* vapor-phase protonolysis of Zr(N(CH3)2)4 with HCl, yielding Zr(N(CH3)2)3Cl + HN(CH3)2: ωB97X-D3(BJ) d(Zr-N) for the reacting bond of reactant 1 2.05 Å, first-reactant Mayer bond order for the Zr–N bond that undergoes reaction 0.90, atomic charge of Zr in the first reactant from Hirshfeld population analysis 0.67 e, reacting H-Cl bond distance in reactant 2 1.28 Å, Mayer bond order of the reacting H-Cl bond in the second reactant 0.99